2H-WS$_2$ (P63/mmc) doped on the W site to Ta/(Ta + W) = 12.5% (2.3×10²¹ cm⁻³), layered bulk crystal, periodic neutral dopants, pristine r2SCAN+rVV10 cell, no SOC
functional: r²SCAN on r²SCAN+rVV10 geometries
remark: the same calculation in HSE06 missed its lab check
optical hole mass with E$_F$ shifted rigidly in the undoped host bands to give the same hole count: 0.852 m₀
unscreened ħω_p (undoped host, rigid bands, same hole concentration): 1.93 eV

W-site-doped 2H-WSe$_2$ (P63/mmc) with an atomic ratio Ta/(W + Ta) of 2% (3.2×10²⁰ cm⁻³), layered bulk crystal, periodic neutral dopants, pristine r2SCAN+rVV10 cell, no SOC
functional: r²SCAN on r²SCAN+rVV10 geometries
remark: the same calculation in HSE06 missed its lab check
optical hole mass with E$_F$ shifted rigidly in the undoped host bands to give the same hole count: 0.855 m₀
unscreened ħω_p (undoped host, rigid bands, same hole concentration): 0.721 eV

3C-SiC (F-43m) with P on 3.12% of the C sites (1.5×10²¹ cm⁻³), periodic array of neutral dopants, at the undoped r2SCAN lattice, no spin-orbit coupling
functional: HSE06 on r²SCAN geometries
remark: this method missed its lab check
optical mass for the same number of electrons added to the frozen bands of the undoped host: 0.362 m₀
bare plasma energy for the same number of electrons in the rigid bands of the undoped host: 2.40 eV

Se-site-doped 2H-MoSe$_2$ (P63/mmc) with an atomic ratio Br/(Se + Br) of 1.56% (5.0×10²⁰ cm⁻³), layered bulk crystal, periodic neutral dopants, pristine r2SCAN+rVV10 cell, no SOC
functional: r²SCAN on r²SCAN+rVV10 geometries
remark: the same calculation in HSE06 missed its lab check
optical mass for the same number of electrons added to the frozen bands of the undoped host: 0.668 m₀
bare plasma energy for the same number of electrons in the rigid bands of the undoped host: 1.02 eV